## NH3* → NH2* + H* on Ru(0001) already carrying 2.9 × 10¹⁴ CH2CHCH2/cm², 1.02 nm² surface supercell
optB88-vdW//rev-vdW-DF2 results
remark: the same calculation in rev-vdW-DF2 missed its lab check on clean surfaces' barriers; any barrier to entering the layer is left out
transition-state energy relative to the gas-phase reactant: 0.37 eV

## the reaction HCOOH* → HCOO* + H* on Rh(111) precovered with 3.0 CH2CHCH2 per nm², 1.01 nm² cell
optB88-vdW//rev-vdW-DF2 results
remark: the same calculation in rev-vdW-DF2 missed its lab check on clean surfaces' barriers; any barrier to entering the layer is left out
transition-state energy relative to the gas-phase reactant: -0.47 eV

## HCOOH* → COOH* + H* on Cp-precovered Mo(321) (2.4 Cp/nm²), 1.67 nm² surface supercell
RPBE//rev-vdW-DF2 results
remark: the layer has a lower arrangement that the search missed; the barrier may be far too high, as the path may not begin at the reactant's lowest pose; any barrier to entering the layer is left out
transition-state energy relative to the gas-phase reactant: 0.15 eV

## the reaction HCOOH* → HCO* + OH* on Ir(111) precovered with 1.9 hfac per nm², 1.61 nm² cell, hfac: hexafluoroacetylacetonate
rev-vdW-DF2 results
remark: this method missed its lab check on clean surfaces' barriers; any barrier to entering the layer is left out
transition-state energy relative to the gas-phase reactant: -0.27 eV